Simulation summary

| compound | case | method | zero-point energy [eV] | harmonic wavenumber of the lowest-frequency vibration [1/cm] | highest vibrational frequency in the harmonic approximation [1/cm] |
|---|---|---|---|---|---|
| gaseous CoF2(NH2) | name: amidodifluorocobalt | ωB97X-D3(BJ) | 0.782 | 124 | 3657 |